Calculated properties

bilayer of WSSe (Se-W-S from the bottom) on WSSe (S-W-Se from the bottom) in AbA AbA stacking, at +4% biaxial strain, sites lettered from the bottom, anions in capitals; rev-vdW-DF2 (remark: not checked against measurements; sensitive to the choice of valence shells); energy relative to AbA BcB stacking 76.42 meV per unit cell; interlayer spacing between the facing atomic planes 3.809 Å
HfO2 (polar orthorhombic, Pca2_1) with Mg on 3.12% of cation sites and O-site vacancies of which 1.56% of O sites are compensating and 3.12% uncompensated, stress-free, one quasi-random Hf31MgO61 cell, single domain, axis 1 the long one and 3 along the polarization as counted from fluorite; r²SCAN+rVV10 (remark: not checked against measurements); elastic constant C11 378 GPa; elastic constant C22 388 GPa; elastic constant C33 383 GPa; elastic constant C23 129 GPa; elastic constant C13 115 GPa; elastic constant C12 148 GPa